Simulation summary

According to PBEsol, the (0001) surface of ilmenite-type ZnTiO3 (R-3) (9.2 Å film) has a conduction band minimum below the vacuum level of 3.36 eV.

According to optB86b-vdW, a two-dimensional crystal of SnSSe (C2/m, #12) (N = 3 layers) has an E_vac − E_VBM of 6.21 eV.

At the HSE06@PBE level, a two-dimensional crystal of Sn2S3Se (Pm, #6) (N = 2 layers) shows a calculated Eg (direct) of 1.770 eV.

According to PBEsol, PdPtGeSi (Pmn21) has an average distance from Pt to its 10 nearest neighbors of 2.695 Å.

At the PBEsol level, the (001) surface of AuCuAl2 (P2_1/m, #11) (18.9 Å thick layer) shows a surface energy per unit area of 1.60 J/m2.

At the PBEsol level, a neutral Rh-on-Te antisite in NiAs-type RhTe (cell size N_atoms = 32) shows a density of states N(E) averaged over approximately EF ± 0.4 eV of 0.693 states/eV per atom.

At the HSE06@PBE level, the (010) surface of ZrHfO4 (P2_1/m, #11) (6.9 Å thick layer) shows an E_vac − E_VBM of 8.06 eV.

At the PET-OMat-S (machine-learned potential) level, Al4AsP2Sb (Cm, #8) shows a Hill-averaged shear modulus GH of 38.93 GPa, a Hill Young's modulus EH of 97.98 GPa, a maximum zone-centre phonon frequency ω_max of the modelled cell of 416.6 cm^-1 and an energy of mixing ΔE_mix (reference states: Al4As3Sb and Al4P3Sb, both in space group Cm) of -1.814 meV atom⁻¹.

At the LAK level, SnSb2S2Te2 (R-3m) (remark: doubtful: the average over energy may be far from the value at the Fermi level itself, and can even change the other way) shows a density of states N(E) averaged over approximately EF ± 0.4 eV of 0.312 states/eV per atom.

According to PBEsol, the (101) surface of rutile (TiO2) (7.4 Å thick layer) has a surface energy per unit area of 1.27 J/m2. In experiments on TiO2 (rutile, P42/mnm), the mean surface energy is 2.2 J/m² (anhydrous surface).

At the PET-MAD-S 1.6+D3(BJ) (machine-learned potential) level, Mo2SSe3 (Pmn2_1, #31) shows a mean atomic volume of 20.1 Å³ per atom.

According to PBEsol, TiCoGe (P-62m, #189) has a formation enthalpy of -0.67 eV/atom.